{"formula": "sodium indium sulfide NaInS2", "sg": "R-3m", "case": "H interstitial", "xc": "r2SCAN, against HSE06's band edges", "donor level of interstitial hydrogen below the conduction-band minimum [eV]": 0.24, "acceptor ionization energy [eV]": 2.56, "ionisation energy of the defect's deepest level with respect to the closer band edge [eV]": 0.24}
{"formula": "monoclinic Li3InCl6", "sg": "C2/m", "case": "H interstitial", "xc": "r2SCAN+rVV10, against HSE06's band edges", "donor level of interstitial hydrogen below the conduction-band minimum [eV]": 0.84, "acceptor ionization energy [eV]": 4.12, "ionisation energy of the defect's deepest level with respect to the closer band edge [eV]": 0.84}
{"formula": "cesium lead fluoride CsPb2F5", "sg": "I4/mmm", "case": "H interstitial", "xc": "r2SCAN+rVV10, against HSE06's band edges", "donor level of interstitial hydrogen below the conduction-band minimum [eV]": 1.60, "acceptor ionization energy [eV]": 3.17, "ionisation energy of the defect's deepest level with respect to the closer band edge [eV]": 1.60}
{"formula": "Rb2SeF6", "sg": "Fm-3m", "case": "H interstitial", "xc": "r2SCAN+rVV10, against HSE06's band edges", "donor level of interstitial hydrogen below the conduction-band minimum [eV]": 2.56, "acceptor ionization energy [eV]": 4.51, "ionisation energy of the defect's deepest level with respect to the closer band edge [eV]": 2.56}
{"formula": "Ba5Te2O11", "sg": "C2/m", "case": "H interstitial", "xc": "r2SCAN+rVV10, against HSE06's band edges", "donor level of interstitial hydrogen below the conduction-band minimum [eV]": 1.45, "acceptor ionization energy [eV]": 2.71, "ionisation energy of the defect's deepest level with respect to the closer band edge [eV]": 1.45}